First-principles data

W (space group Im-3m), ledge along [1-10] on the (110)-oriented surface, 1 ML high, unreconstructed | RPBE on rescaled PBEsol geometries (remark: not checked against measurements; not resolved from the numerical error) | prefactor A of the repulsive energy per unit length A/w² between steps a distance w apart -140 meV Å
NiSi2, [11-2]-oriented open step edge on the (111) face, fluorite structure, unreconstructed, single-layer step | LDA on rescaled PBEsol geometries (remark: not checked against measurements; not resolved from the numerical error) | prefactor A of the repulsive energy per unit length A/w² between steps a distance w apart -20 meV Å